- ordered HfS0.5Se1.5 (space group Pmn21): DFT (LDA) hole mass (harmonic mean over directions) 0.253 m_e
- ordered Na0.5Li0.5In0.5Ga0.5S2 (space group I-4): mTASK hole mass (harmonic mean over directions) 1.157 m_e